Computed values

Compound, Symmetry, Functional, Remark, Formation energy referenced to the Pm phases of In5GaP6 and In5GaAs6 [meV per atom]
As2GaIn5P4, "Pm, #6", WC, doubtful: it includes the strain energy of another functional's geometry, 8.288